Computed values

## Li2CuP (space group P6_3/mmc, no. 194)
HSE06 results
calculated E_g: 0.00 eV

## ordered Sn0.5Ge0.5F2 (space group Aem2, no. 39)
rev-vdW-DF2 results
density: 4.33 g/cm3

## PbZnGeSe4 (space group I222, no. 23)
r²SCAN results
density: 5.91 g/cm3
formation energy with respect to competing phases: 45 meV/atom
cohesion energy: 3.14 eV/atom

## BaHg(SCN)4 (space group I-4, no. 82)
r²SCAN results
remark: without LO-TO splitting
top zone-centre optical mode: 2139 cm⁻¹

## LiIrB (space group Fddd, no. 70)
r2SCAN, from the optical spectrum results
Drude plasma frequency: 1.96 eV

## CuNbCl6 (space group P1, no. 1)
the Bethe-Salpeter equation (on r2SCAN's bands) results
Bethe-Salpeter binding energy E_b of the first singlet exciton: 0.498 eV
energy of the first bright exciton relative to the lowest singlet exciton: 0.000 meV
total oscillator strength of the first bright excitonic transition: 0.78 per nm³
exciton singlet–triplet splitting: 113.4 meV

## TcRh2 (space group P-6m2, no. 187)
PBEsol results
net magnetic moment μ: 0.00 μB per atom

## Ba2TiSnO6 (space group Fm-3m, no. 225), temperature: 300
r²SCAN results
largest eigenvalue of κ_lat (r2SCAN, phonon BTE, T = 300 K): 8.21 W/m·K
smallest eigenvalue of the κ_L tensor at 300 K (r2SCAN-BTE): 8.21 W/m·K
max/min LTC anisotropy at 300 K (DFT-r2SCAN + BTE): 1.00
direction-averaged phonon thermal conductivity of the isotopically pure crystal at 300 K from the Boltzmann transport equation with r2SCAN: 8.28 W/m·K
mean relative spectral width of the phonon modes at 300 K from Boltzmann transport theory at the r²SCAN level: 2.1 %
off-diagonal fraction κ_OD/κ_L at 300 K (BTE, r2SCAN): 6 %

## Sc3Cd3CN (space group P3m1, no. 156)
PBEsol results
net magnetic moment μ: 0.00 μB per atom

## NH4OF5 (space group C2)
r²SCAN results
enthalpy of formation: -1.34 eV/atom

## Heusler ScPd2In (space group Fm-3m, no. 225), wavelength: 633, thickness: 10
PBEsol, for the best-conducting or the mean polarisation results
lowest plasmon energy for the electric field along the most conductive direction or averaged over directions: 11.90 eV

## Cs2NiVI6 (space group Fm-3m)
r2SCAN+U results
net magnetic moment μ: 0.50 μB per atom

## Li4Ag2PbSi (space group R-3m, no. 166)
r2SCAN+rVV10 results
net magnetic moment μ: 0.00 μB per atom

## LaIrGe2 (space group Cmcm, no. 63)
r²SCAN results
volume per atom: 20.9 Å^3/atom

## CsPd5AlTe2 (space group P4/mmm, no. 123)
r2SCAN+rVV10 results
net magnetic moment μ: 0.00 μB per atom

## Cu2MgTe2 (space group P-3m1, no. 164)
PBE results
volume per atom: 22.3 Å^3/atom